DFT results

Formula	Symmetry	System	Functional	Theoretical minimum vertical band gap [eV]
orthorhombic K4IBrCl2F4	#38	(001) in-plane biaxial strain of -4.5%, no out-of-plane cell relaxation	GAM	1.983